First-principles data

formula & symmetry & system & method & remark & ΔHf [eV atom⁻¹] \\
\hline
Cd1 Hg2 Mg2 S2 Te3 & Cm, no. 8 & - & DFT-LDA & - & -0.57 \\
Hf1 O8 Si2 Sn1 & Pmmm, no. 47 & - & DFT (PBEsol) & - & -2.54 \\
O4 Sn1 Ti1 & I-4m2, no. 119 & - & DFT (PBEsol) & - & -2.39 \\
Hf1 Pt1 S2 Se2 & Pm, no. 6 & nanosheet, 1 layer & rev-vdW-DF2 & - & -0.84 \\
ordered SnTe1.5Se0.5 & Cm, no. 8 & - & DFT (r2SCAN) & doubtful: it includes the strain energy of another functional's geometry & -0.15 \\
Ti2CuAl & Pmmm & - & DFT (PBEsol) & doubtful: it includes the strain energy of another functional's geometry & -0.23 \\
HfVSe4 & C2/m & sheet, 1 layer & PBE+D3(BJ) & - & -0.84 \\
Bi1 P3 Pt2 & P2_1, no. 4 & - & PET-OMat-S (machine-learned potential) & - & -0.40 \\
Al1 I2 Pd4 Ru1 & I4/mmm, no. 139 & nanosheet, 1 layer & rev-vdW-DF2 & doubtful: it includes the strain energy of another functional's geometry & -0.30 \\
Pb3 S3 Se2 Sn3 Te1 & Cm, no. 8 & - & DFT (PBEsol) & - & -0.46 \\
O7 Pb2 Rb2 Sn2 & P-3, no. 147 & - & DFT (PBE) & doubtful: it includes the strain energy of another functional's geometry & -1.29 \\
SnPbSi3Ge5 & Cm & - & DFT (PBE) & - & 0.12 \\
ordered PbS0.5Se0.5 & P4/mmm, no. 123 & - & DFT (r2SCAN) & doubtful: it includes the strain energy of another functional's geometry & -0.68 \\
As1 Cr1 Se4 & P2/m, no. 10 & - & rev-vdW-DF2 & - & -0.25 \\
Ca1 Cd1 F4 & R-3m, no. 166 & - & DFT (PBE) & doubtful: it includes the strain energy of another functional's geometry & -3.05 \\
Mo1 Te6 W2 & - & nanosheet & MACE-MPA-0+D3(BJ) (machine-learned potential) & - & -0.02 \\